Computed values

Formula; Space group; Theory; Result
Au2 Ga2 La1 Sc1; P-3m1, trigonal; DFT (r2SCAN); E_form -0.87 eV atom⁻¹
Al1 Fe1 Ir2; P4/mmm, tetragonal; DFT (r2SCAN); "spectral reflectance R(λ) at 450 nm 52 %; spectral reflectance R(λ) at 550 nm 56 %; spectral reflectance R(λ) at 633 nm 56 %; spectral reflectance R(λ) at 650 nm 55 %"